crystal & space group & case & functional & remark & result & lab value \\
\hline
monoclinic TiNiAl6 & No. 12 & (0 1 0) slab, 7.8 Å film & DFT-PBEsol & - & vacuum work function 4.25 eV & - \\
SrCuBi & Cmcm & - & r²SCAN+D3(BJ)-ATM & - & mean atomic volume 27.2 Å^3/atom & - \\
Zr2Si & I4/mmm & - & DFT-PBEsol & - & ΔH_f -0.77 eV/atom & Zr2Si (I4/mcm): formation enthalpy -210 kJ/mol, or -0.724 eV/atom (298 K) \\
monoclinic ZrTe2S6 & No. 12 & - & r²SCAN+D3(BJ) & - & calculated largest gap near E_F 1.140 eV; calculated energy gap between occupied and unoccupied states 1.140 eV & - \\
tetragonal Ag8Ga & No. 139 & (1 0 0) slab, 8.5 Å film & rev-vdW-DF2 & doubtful: it includes the strain energy of another functional's geometry & surface energy γ 1.15 J/m2 & - \\
rhombohedral Sc6ReO12 & No. 148 & - & DFT-PBEsol & - & maximum local spin moment 0.504 μB & - \\
elpasolite Cs2NaBiF6 & Fm-3m & neutral F vacancy, 30-atom cell & DFT (LDA) & - & net μ_spin per cell 1 μB; maximum local spin moment 0.552 μB & - \\
monoclinic Fe3CoPdNi & No. 6 & - & PET-OMat-S (machine-learned potential) & - & mean atomic volume 12.2 Å^3/atom & - \\
Hf4NbC5 & I4/m & W substituting for Nb, 1 in 4 & DFT (LDA) & - & density of electronic states g(E) within roughly 0.4 eV on either side of the Fermi level 0.240 states/eV per atom & - \\
tetragonal Y2InSn2 & No. 127 & (1 0 0) slab, 11.6 Å film & DFT-r2SCAN & - & surface energy γ 0.78 J/m2 & - \\
tetragonal HfTaGe & No. 129 & (1 0 0) slab, 9.5 Å film & DFT-r2SCAN & - & vacuum work function 4.25 eV & - \\
cubic Mg2FeH6 (magnesium iron hydride) & No. 225 & neutral Fe vacancy (V(Fe)), 36-atom cell & PBEsol0 & doubtful: the run may have ended in a false, metastable or unconverged electronic or spin state & calculated largest gap near E_F 1.674 eV; calculated energy gap between occupied and unoccupied states 0.000 eV & - \\
tetragonal WRu5Al4 & No. 123 & (1 0 1) slab, 11.7 Å film & DFT-HSE06 & - & density of electronic states g(E) within roughly 0.2 eV on either side of the Fermi level 0.397 states/eV per atom & - \\
hexagonal MgTi4InN2 & No. 187 & - & DFT-PBEsol & - & ΔH_f -1.13 eV/atom & - \\
tetragonal SrMgAgSn2 & No. 119 & (1 0 0) slab, 11.5 Å film & r²SCAN+D3(BJ) & - & surface energy γ 1.00 J/m2 & - \\
Cd4SSe3 & Pm & neutral Se-on-S antisite (site 1 of 2), 32-atom cell, from the pure elements & DFT-HSE06 & - & ΔE_f 0.02 eV & - \\
cubic La3AlO & No. 221 & neutral La vacancy (V(La)), 40-atom cell & DFT (LDA) & - & density of electronic states g(E) within roughly 0.4 eV on either side of the Fermi level 0.608 states/eV per atom & - \\
Zr3TiS8 & R-3m & sheet, 2 layers & HSE06+D3 & - & cleavage energy 0.24 J/m2 & - \\
SrCaIr2Si2 & P4mm & neutral Sr vacancy, 24-atom cell, from the pure elements & DFT-HSE06 & doubtful: it includes the strain energy of another functional's geometry & ΔE_f 2.44 eV & - \\
Sc6As3Sb2Bi & C2/m & - & rMS-RPBEl & - & density of electronic states g(E) within roughly 0.4 eV on either side of the Fermi level 0.200 states/eV per atom & - \\
ScTiSi & P4/nmm & (001) surface, 14.3 Å film & optPBE-vdW & - & vacuum work function 3.40 eV & - \\
tetragonal BaAuAgGe2 & No. 119 & (1 0 0) slab, 4.6 Å film & DFT-PBEsol & - & surface energy γ 0.80 J/m2 & - \\
L12 AuCu3 & - & W at the Cu position (W(Cu)), 1 in 24 & rev-vdW-DF2 & - & density of electronic states g(E) within roughly 0.4 eV on either side of the Fermi level 0.406 states/eV per atom & - \\
CuAsSe & Pnma & neutral Se vacancy, 24-atom cell, from the pure elements & DFT-r2SCAN & - & ΔE_f 2.05 eV & - \\